DFT results

When an interstitial Au atom in m-hafnium oxide (net spin moment: 1 μB for charge 0, 0 μB for charge -1) is calculated with r2SCAN + one-dimensional multiphonon theory with HSE06 coupling (remark: one charge is never the lowest (negative U); one vibration describes it poorly; the host also self-traps holes; other routes probably dominate; such values missed their lab check badly, and real capture can be far faster), the direct multiphonon capture cross-section at 300 K (hole capture at charge -1) is 5e-19 cm².

We ran DD-r2SCAN + one-dimensional multiphonon theory with HSE06 coupling on substitutional Sc on the Si site in β-silicon nitride (net spin moment: 1 μB for charge 0, 0 μB for charge -1) (remark: from an extrapolated curve; near or past the s-wave limit, so it only shows fast capture; such values missed their lab check badly, and real capture can be far faster) and found that its direct multiphonon capture cross-section at 300 K (hole capture at charge -1) is 8.3e-14 cm².

We ran HSE06 + one-dimensional multiphonon theory on the N vacancy adjacent to substitutional Ca on the Ga site in GaN (gallium nitride) (net spin moment: 0 μB for charge +2, 1 μB for charge +1) (remark: other routes probably dominate; such values missed their lab check badly, and real capture can be far faster) and found that its direct multiphonon capture cross-section at 300 K (electron capture at charge +2) is 9.1e-19 cm², its direct multiphonon capture cross-section at 150 K (electron capture at charge +2) is 4.5e-20 cm², its direct multiphonon capture cross-section at 450 K (electron capture at charge +2) is 1e-17 cm², its direct multiphonon capture coefficient at 300 K (electron capture at charge +2) is 2.4e-11 cm³/s and its activation energy of the capture cross-section near 300 K (electron capture at charge +2) is 0.15 eV.